Computed values

Crystal  Symmetry  System  Functional  Remark  Result
PdNi3Ge4  Pm, no. 6  at 4.5 GPa  GGA-PBEsol  -  density of states within about 0.2 eV of the Fermi energy 0.326 states/eV per atom
Heusler TiNi2In  -  -  LAK  -  density of states within about 0.2 eV of the Fermi energy 0.815 states/eV per atom; mean carrier speed at the Fermi energy 3.051 10⁵ m/s
Zr2Nb2MoC5  R-3m, no. 166  -  revPBE  -  density of states within about 0.2 eV of the Fermi energy 0.335 states/eV per atom
TaSi3C4  P3m1, no. 156  -  rev-vdW-DF2  -  density of states within about 0.2 eV of the Fermi energy 0.310 states/eV per atom
NaW2S4  P2/m  -  GGA-PBEsol  -  density of states within about 0.2 eV of the Fermi energy 0.600 states/eV per atom
W2MoSi6  C2/m, no. 12  -  revPBE  doubtful  density of states within about 0.2 eV of the Fermi energy 0.084 states/eV per atom
FeCoPd  Imm2  -  LDA (VWN)  -  density of states within about 0.2 eV of the Fermi energy 1.146 states/eV per atom; mean carrier speed at the Fermi energy 2.428 10⁵ m/s; spin polarization near EF -70.53 %; largest local spin magnetic moment μ_spin 2.704 μ_B
GeTaCSn  P3m1, no. 156  -  r²SCAN  -  density of states within about 0.2 eV of the Fermi energy 0.604 states/eV per atom
ZrTiSe4  P-4m2  -  GGA-PBE  -  density of states within about 0.2 eV of the Fermi energy 0.117 states/eV per atom
Au2AgSn  P-6m2, no. 187  +0.8% biaxial strain in the (0001) plane  BLYP  -  density of states within about 0.2 eV of the Fermi energy 0.486 states/eV per atom; mean carrier speed at the Fermi energy 7.522 10⁵ m/s; strain-induced change in total energy 0.270 meV/atom; ⟨σ∥⟩ (tension positive) 0.428 GPa
Fe2GaSb  P21  -1.6% biaxial strain in the (001) plane  GGA-PBE  -  density of states within about 0.2 eV of the Fermi energy 0.927 states/eV per atom; spin polarization near EF -54.44 %; largest local spin magnetic moment μ_spin 1.799 μ_B; strain-induced change in total energy 4.839 meV/atom; ⟨σ∥⟩ (tension positive) -3.181 GPa
ReSTe  P-3m1, no. 164  -  PBE+D3(BJ)  -  density of states within about 0.2 eV of the Fermi energy 0.677 states/eV per atom
Ni2In3  P-3m1, no. 164  +2% biaxial strain in the (0001) plane, other dimensions held  GGA-PBE  -  density of states within about 0.2 eV of the Fermi energy 0.381 states/eV per atom; ⟨σ∥⟩ (tension positive) 3.798 GPa
Bi2Pd  I4/mmm, no. 139  -  PBE+D3(BJ)  -  density of states within about 0.2 eV of the Fermi energy 0.395 states/eV per atom; mean carrier speed at the Fermi energy 9.041 10⁵ m/s
KNaTa2S6  P4/mmm, no. 123  at 8 GPa  GGA-PBE  doubtful  density of states within about 0.2 eV of the Fermi energy 0.289 states/eV per atom
MoSi2C3  Imm2, no. 44  -2.25% uniaxial strain along [100], other dimensions held  GGA-PBE  -  density of states within about 0.2 eV of the Fermi energy 0.378 states/eV per atom; strain-induced change in total energy 7.109 meV/atom; uniaxial normal stress (compression negative) -8.618 GPa